Q: What does r2SCAN+rVV10 give for Hf(NEt2)4 adsorbed on amorphous SiO2 with 4.1 OH per nm² (not dissociated, surface concentration 0.34E14 cm-2) (remark: this method missed its lab check; one small patch, and a learned potential made the glass; the surface is metastable, as it has a lower form; at best metastable, as a reacted form is lower in r2SCAN+rVV10)?
A: The adsorbate binding energy E_b (more negative = stronger binding) is -1.37 eV.

Q: What does rev-vdW-DF2//r2SCAN+rVV10 give for Zr(NMe2)4 adsorbed on β-Si3N4(0001) with 6.0 NH2 and 6.0 NH per nm² (not dissociated, surface concentration 0.67E14 cm-2) (remark: not checked against measurements)?
A: The adsorbate binding energy E_b (more negative = stronger binding) is -0.77 eV.

Task: estimate the r2SCAN+rVV10 result for H2O2/rutile SnO2(110), hydroxylated (terminal OH: 4.7 nm⁻², bridging OH: 4.7 nm⁻²) (not dissociated, surface concentration 0.78E14 cm-2) (remark: not checked against measurements; depends on the slab's thickness).
Answer: adsorbate binding energy E_b (more negative = stronger binding) -0.66 eV

Task: estimate the HSE06-D3//r2SCAN+rVV10 result for N2H4 adsorbed on silicon (100)-(2×1) with one OH and one H on every dimer, the OH groups lined up on the same side of the row (not dissociated, surface concentration 0.85E14 cm-2) (remark: not checked against measurements).
Answer: adsorbate binding energy E_b (more negative = stronger binding) -0.82 eV

Task: estimate the RPA+rSE@PBEsol//r2SCAN+rVV10 result for HF bound to hydroxylated monoclinic HfO2(001), areal density of bridging OH 7.6/nm² (not dissociated, surface concentration 0.95E14 cm-2) (remark: not checked against measurements; at best metastable, as a reacted form is lower in r2SCAN+rVV10).
Answer: adsorbate binding energy E_b (more negative = stronger binding) -0.73 eV

Task: estimate the optB88-vdW//rev-vdW-DF2 result for N(CH3)3 adsorbed on Ru(0001) (remark: the same calculation in rev-vdW-DF2 missed its lab check).
Answer: adsorption energy ΔE_ads (exothermic negative) -1.35 eV and formation energy referenced to gas-phase CH4, NH3 and H2 1.26 eV

Q: What does rev-vdW-DF2//r2SCAN+rVV10 give for hydroxylated β-Ga2O3(010) (5.8 terminal + 5.8 bridging OH per nm²) with adsorbed NH2 (not dissociated, surface concentration 0.73E14 cm-2) (remark: not checked against measurements)?
A: The adsorbate binding energy E_b (more negative = stronger binding) is -0.81 eV.

Task: estimate the ωB97M-V//r2SCAN+rVV10 result for AsH3 bound to hydroxylated α-Al2O3(0001), areal density of bridging OH 15.3/nm² (not dissociated, surface concentration 0.73E14 cm-2) (remark: not checked against measurements).
Answer: adsorbate binding energy E_b (more negative = stronger binding) -0.34 eV

Task: estimate the rev-vdW-DF2 result for SiF4 on clean Ni(111) (not dissociated, surface concentration 1.20E14 cm-2) (remark: the same calculation in r2SCAN+rVV10 missed its lab check).
Answer: adsorbate binding energy E_b (more negative = stronger binding) -0.20 eV

Q: What does RPBE-D3//r2SCAN+rVV10 give for CO adsorbed on a freestanding MoS2 monolayer with one S vacancy per 16 top-layer S sites (not dissociated, surface concentration 0.72E14 cm-2) (remark: not checked against measurements; its spin isn't that in which it was relaxed; not fully relaxed)?
A: The adsorbate binding energy E_b (more negative = stronger binding) is -0.84 eV.

Q: What does r2SCAN+rVV10 give for SiHCl3 on clean Mo(110) (not dissociated, surface concentration 0.89E14 cm-2) (remark: this method missed its lab check; at best metastable, as a reacted form is lower in r2SCAN+rVV10)?
A: The adsorbate binding energy E_b (more negative = stronger binding) is -0.75 eV.

Task: estimate the RPBE//rev-vdW-DF2 result for MoOCl4* on Si-terminated tetragonal MoSi2(112) with H* preadsorbed at 7.3 nm⁻² (surface cell area 1.24 nm²) (remark: the same calculation in rev-vdW-DF2 missed its lab check on clean surfaces; the layer rearranges into a higher form than its reference, and a lower one may exist).
Answer: adsorption energy ΔE_ads (exothermic negative) -0.61 eV

Task: estimate the RPBE//rev-vdW-DF2 result for adsorbed SiI3CH2CHCH2 on Si-terminated NiSi2(111) (remark: the same calculation in rev-vdW-DF2 missed its lab check).
Answer: adsorption energy ΔE_ads (exothermic negative) 0.11 eV and E_f (vs. CH4(g), SiH4(g), HI(g), H2(g)) 1.60 eV

Task: estimate the HSE06-D3//r2SCAN+rVV10 result for hexafluoroacetylacetone (enol) adsorbed on bare amorphous InGaZnO4 (not dissociated, surface concentration 0.86E14 cm-2) (remark: not checked against measurements; one small patch, and a learned potential made the glass; at best metastable, as a reacted form is lower in r2SCAN+rVV10; a bond of the surface opens).
Answer: adsorbate binding energy E_b (more negative = stronger binding) -2.20 eV

Q: What does r2SCAN+rVV10//rev-vdW-DF2 give for CH3-precovered (6.5 nm⁻²), Al-terminated RuAl(100) with adsorbed Al(CH3)3 (surface cell area 1.07 nm²) (remark: the same calculation in rev-vdW-DF2 missed its lab check on clean surfaces)?
A: The adsorption energy ΔE_ads (exothermic negative) is -0.60 eV.

Q: What does rev-vdW-DF2//r2SCAN+rVV10 give for Mo(CO)6 adsorbed on bare monoclinic ZrO2(-111) (coverage 0.75 per nm², intact) (remark: not checked against measurements)?
A: The adsorbate binding energy E_b (more negative = stronger binding) is -0.99 eV.

Q: What does rev-vdW-DF2//r2SCAN+rVV10 give for SiCl4/hydroxylated bixbyite In2O3(111), bridging OH density 3.4 nm⁻² (not dissociated, surface concentration 0.56E14 cm-2) (remark: not checked against measurements; partly dissociated, with a bond stretched by over 18%; at best metastable, as a reacted form is lower in r2SCAN+rVV10; a bond of the surface opens)?
A: The adsorbate binding energy E_b (more negative = stronger binding) is -1.19 eV.

Task: estimate the optB88-vdW//rev-vdW-DF2 result for adsorbed CH3CH2OH on Rh(111) (remark: the same calculation in rev-vdW-DF2 missed its lab check).
Answer: adsorption energy ΔE_ads (exothermic negative) -0.81 eV and formation energy referenced to gas-phase CH4, H2O and H2 0.84 eV

Q: What does rev-vdW-DF2 give for AlEt3 adsorbed on bare Ti(0001) (not dissociated, surface concentration 0.84E14 cm-2) (remark: the same calculation in r2SCAN+rVV10 missed its lab check; the program warned about an electronic state; counts from the monomer, though the vapour can be largely dimers; at best metastable, as a reacted form is lower in r2SCAN+rVV10)?
A: The adsorbate binding energy E_b (more negative = stronger binding) is -2.62 eV.

Q: What does r2SCAN+rVV10 give for MoOCl4 on clean RuO2(110) (not dissociated, surface concentration 0.85E14 cm-2) (remark: this method missed its lab check; the slab's magnetism is unchecked; the slab's magnetism is probably much exaggerated; at best metastable, as a reacted form is lower in r2SCAN+rVV10)?
A: The adsorbate binding energy E_b (more negative = stronger binding) is -2.51 eV.

Q: What does RPBE-D3//r2SCAN+rVV10 give for H2O on clean GaSb(110) (not dissociated, surface concentration 0.63E14 cm-2) (remark: the same calculation in r2SCAN+rVV10 missed its lab check)?
A: The adsorbate binding energy E_b (more negative = stronger binding) is -0.59 eV.

Q: What does ωB97M-V//r2SCAN+rVV10 give for EtSH adsorbed on bare monoclinic WO3(001) (not dissociated, surface concentration 0.92E14 cm-2) (remark: not checked against measurements)?
A: The adsorbate binding energy E_b (more negative = stronger binding) is -1.08 eV.

Q: What does r2SCAN+rVV10 give for H2O on bare, buckled-dimer Si0.5Ge0.5(100) with p(2×2) periodicity (not dissociated, surface concentration 0.82E14 cm-2) (remark: this method missed its lab check; one random arrangement of the alloy)?
A: The adsorbate binding energy E_b (more negative = stronger binding) is -0.89 eV.

Q: What does HSE06-D3//r2SCAN+rVV10 give for NH2 on fluorinated anatase-phase TiO2(101) with terminal and bridging F densities of 5.2 and 5.2 nm⁻² (not dissociated, surface concentration 0.86E14 cm-2) (remark: not checked against measurements)?
A: The adsorbate binding energy E_b (more negative = stronger binding) is -0.40 eV.

Q: What does r2SCAN+rVV10 give for H2O on GaAs(110) with every top Ga capped by one OH and every top As capped by one H (not dissociated, surface concentration 0.74E14 cm-2) (remark: not checked against measurements; the surface is metastable, as it has a lower form; at best metastable, as a reacted form is lower in r2SCAN+rVV10)?
A: The adsorbate binding energy E_b (more negative = stronger binding) is -0.70 eV.

Task: estimate the optB88-vdW//rev-vdW-DF2 result for C6H6* on Si-terminated C54-TiSi2(111) (remark: the same calculation in rev-vdW-DF2 missed its lab check).
Answer: adsorption energy ΔE_ads (exothermic negative) -0.57 eV and formation energy ΔE_f with respect to gaseous CH4 and H2 5.71 eV

Task: estimate the optB88-vdW//rev-vdW-DF2 result for Ta((CH3)3CN)(N(CH3)2)3 adsorbed on Al-terminated Al3Ta(110) precovered with 15.1 H per nm² (1.86 nm² cell) (remark: the same calculation in rev-vdW-DF2 missed its lab check on clean surfaces).
Answer: adsorption energy ΔE_ads (exothermic negative) -1.35 eV

Q: What does RPBE//rev-vdW-DF2 give for MoBr3 adsorbed on Si-terminated Mo3Si(110) (remark: the same calculation in rev-vdW-DF2 missed its lab check)?
A: The adsorption energy ΔE_ads (exothermic negative) is -2.78 eV and the E_form (ref. Mo(s), HBr(g), H2(g)) is -2.43 eV.

Q: What does r2SCAN+rVV10 give for TiI4 adsorbed on bare W(110) (coverage 0.88 per nm², intact) (remark: this method missed its lab check; partly dissociated, with a bond stretched by over 18%; at best metastable, as a reacted form is lower in r2SCAN+rVV10)?
A: The adsorbate binding energy E_b (more negative = stronger binding) is -6.07 eV.

Q: What does r2SCAN+rVV10 in VASP give for AlMe2Cl adsorbed on GaN(0001), with OH on three in four of the top Ga atoms and H2O on the rest (not dissociated, surface concentration 0.95E14 cm-2) (remark: not checked against measurements; the slab has an unscreened polarization field; counts from the monomer, though the vapour can be largely dimers; the surface is metastable, as it has a lower form)?
A: The adsorbate binding energy E_b (more negative = stronger binding) is -1.78 eV.

Q: What does rev-vdW-DF2//r2SCAN+rVV10 give for HfCp(NMe2)3 adsorbed on hydroxylated bixbyite Y2O3(111), with 3.1 bridging OH per nm² (coverage 0.52 per nm², intact) (remark: not checked against measurements; a bond of the surface opens)?
A: The adsorbate binding energy E_b (more negative = stronger binding) is -0.94 eV.

Task: estimate the RPBE//rev-vdW-DF2 result for adsorbed SiCl4 on Si-terminated NbSi2(10-12) (remark: the same calculation in rev-vdW-DF2 missed its lab check).
Answer: adsorption energy ΔE_ads (exothermic negative) 0.22 eV and formation energy referenced to gas-phase HCl, SiH4 and H2 -2.53 eV